First-principles data

rhombohedral CrMoF6 [R-3, No. 148]
functional: r²SCAN
crystal density: 4.24 g/cm³
energy of cohesion: 4.66 eV/atom

rhombohedral RbMnH3 [R-3m, No. 166]
functional: r²SCAN+rVV10
crystal density: 3.43 g/cm³
energy of cohesion: 2.43 eV/atom

Bi3Te2S [P-3m1]
functional: r²SCAN+rVV10
crystal density: 7.83 g/cm³
formation energy ΔEcp relative to the most competing phases: 53 meV/atom
energy of cohesion: 2.85 eV/atom
density of states at the Fermi energy: 0.03 per eV per atom
measured: density = 8.13 g/cm³ (sulphotsumoite, calculated from cell, X-ray)

rhombohedral AcHfF7 [R3, No. 146]
functional: r²SCAN
crystal density: 7.63 g/cm³
formation energy ΔEcp relative to the most competing phases: 45 meV/atom
energy of cohesion: 6.04 eV/atom

rhombohedral Fe2Ni3Pt3 [R-3m, No. 166]
functional: r²SCAN
crystal density: 13.88 g/cm³
formation energy ΔEcp relative to the most competing phases: 57 meV/atom
energy of cohesion: 5.26 eV/atom
density of states at the Fermi energy: 0.58 per eV per atom

Cu2Sb-type Mn2As
functional: GGA-PBE
crystal density: 7.42 g/cm³
energy of cohesion: 3.77 eV/atom
density of states at the Fermi energy: 0.63 per eV per atom

tetragonal LaOF [P4/nmm, No. 129]
functional: r²SCAN
crystal density: 6.05 g/cm³
formation energy ΔEcp relative to the most competing phases: 91 meV/atom
energy of cohesion: 6.62 eV/atom
measured: LaOF (phase not stated): density = 6.02 g/cm³

cubic Ni8VS8 [Fm-3m, No. 225]
functional: r²SCAN
crystal density: 5.20 g/cm³
formation energy ΔEcp relative to the most competing phases: -3 meV/atom
energy of cohesion: 4.43 eV/atom
density of states at the Fermi energy: 0.48 per eV per atom

FeAl3Si2 [I-42m]
functional: r²SCAN
crystal density: 3.73 g/cm³
formation energy ΔEcp relative to the most competing phases: 71 meV/atom
energy of cohesion: 4.22 eV/atom

tetragonal Ba2CuO2F2 [I4/mmm, No. 139]
functional: r²SCAN
crystal density: 5.76 g/cm³
formation energy ΔEcp relative to the most competing phases: 68 meV/atom
energy of cohesion: 4.98 eV/atom
density of states at the Fermi energy: 0.04 per eV per atom

orthorhombic ErRhGa [Pnma, No. 62]
functional: GGA-PBE
crystal density: 10.03 g/cm³
formation energy ΔEcp relative to the most competing phases: -64 meV/atom
density of states at the Fermi energy: 0.58 per eV per atom

monoclinic TiSb2S5 [P2, No. 3]
functional: vdW-DF-cx
crystal density: 3.53 g/cm³
formation energy ΔEcp relative to the most competing phases: 220 meV/atom

rhombohedral LiBa4N3 [R3m, No. 160]
functional: rev-vdW-DF2
crystal density: 5.14 g/cm³
formation energy ΔEcp relative to the most competing phases: 91 meV/atom
density of states at the Fermi energy: 0.50 per eV per atom

orthorhombic LaOs2B2 [Fddd, No. 70]
functional: GGA-PBE
crystal density: 11.59 g/cm³
energy of cohesion: 7.15 eV/atom
density of states at the Fermi energy: 0.35 per eV per atom

tetragonal LiPrTiO4 [P4/nmm, No. 129]
functional: r²SCAN
crystal density: 5.10 g/cm³
formation energy ΔEcp relative to the most competing phases: 11 meV/atom

monoclinic CoZnAl2 [P21/c, No. 14], no spin
functional: r²SCAN
crystal density: 4.91 g/cm³
energy of cohesion: 3.55 eV/atom
density of states at the Fermi energy: 0.156 per eV per atom

orthorhombic Rb2AgTaTe4 [Fddd, No. 70]
functional: r²SCAN+rVV10
crystal density: 5.37 g/cm³
energy of cohesion: 3.65 eV/atom

tetragonal BaYCo2O5 [P4mm, No. 99]
functional: r²SCAN+U
crystal density: 6.16 g/cm³
formation energy ΔEcp relative to the most competing phases: 22 meV/atom
density of states at the Fermi energy: 0.10 per eV per atom

rhombohedral K2SrSn4 [R3m, No. 160]
functional: GGA-PBE
crystal density: 4.03 g/cm³
formation energy ΔEcp relative to the most competing phases: 66 meV/atom
energy of cohesion: 2.63 eV/atom

γ-CsPbI3 [Pnma]
functional: r²SCAN+rVV10
crystal density: 5.10 g/cm³
formation energy ΔEcp relative to the most competing phases: 25 meV/atom
energy of cohesion: 2.80 eV/atom

monoclinic Li5YS4 [P21/m, No. 11]
functional: r²SCAN
crystal density: 2.30 g/cm³
formation energy ΔEcp relative to the most competing phases: 27 meV/atom
energy of cohesion: 4.11 eV/atom

rhombohedral CoCrO3 [R-3, No. 148]
functional: GGA-PBE
crystal density: 5.76 g/cm³
energy of cohesion: 5.19 eV/atom

hexagonal Lu2PdP2 [P63/mmc, No. 194]
functional: r²SCAN
crystal density: 8.90 g/cm³
formation energy ΔEcp relative to the most competing phases: 64 meV/atom
energy of cohesion: 5.37 eV/atom
density of states at the Fermi energy: 0.30 per eV per atom

tetragonal YScB8 [P4/mbm, No. 127]
functional: r²SCAN
crystal density: 3.75 g/cm³
formation energy ΔEcp relative to the most competing phases: 16 meV/atom
energy of cohesion: 6.36 eV/atom
density of states at the Fermi energy: 0.11 per eV per atom

trigonal ZrVW [P3m1, No. 156]
functional: GGA-PBE
crystal density: 10.19 g/cm³
formation energy ΔEcp relative to the most competing phases: 32 meV/atom
energy of cohesion: 6.71 eV/atom
density of states at the Fermi energy: 1.21 per eV per atom

tetragonal LiOH·2H2O [P4mm, No. 99]
functional: r²SCAN+rVV10
crystal density: 1.36 g/cm³
energy of cohesion: 3.62 eV/atom

cubic Cs2MgSi4 [F-43m, No. 216]
functional: r²SCAN
crystal density: 3.11 g/cm³
formation energy ΔEcp relative to the most competing phases: 16 meV/atom
energy of cohesion: 3.23 eV/atom

Sm2RhIn [Fm-3m]
functional: GGA-PBE
crystal density: 8.65 g/cm³
formation energy ΔEcp relative to the most competing phases: 141 meV/atom
density of states at the Fermi energy: 0.58 per eV per atom

PrAlO3 [R-3c]
functional: GGA-PBE
crystal density: 6.50 g/cm³
formation energy ΔEcp relative to the most competing phases: -57 meV/atom

Li2V3O7 [R3]
functional: r²SCAN+U
crystal density: 3.84 g/cm³
formation energy ΔEcp relative to the most competing phases: 116 meV/atom

tetragonal LuHO [P4/nmm, No. 129]
functional: vdW-DF-cx
crystal density: 10.79 g/cm³
formation energy ΔEcp relative to the most competing phases: -38 meV/atom

tetragonal NaCaP [P4/nmm, No. 129]
functional: r²SCAN
crystal density: 2.28 g/cm³
formation energy ΔEcp relative to the most competing phases: 36 meV/atom
energy of cohesion: 3.15 eV/atom